{"compound": "MgIn2Se2Te2", "space_group": "C2", "method": "DFT (r2SCAN)", "formation energy per atom [eV atom⁻¹]": -0.77}
{"compound": "rhombohedral Al₄BN₄P", "space_group": "#160", "method": "vdW-DF3-opt2", "remark": "doubtful: it includes the strain energy of another functional's geometry", "formation energy per atom [eV atom⁻¹]": -0.87}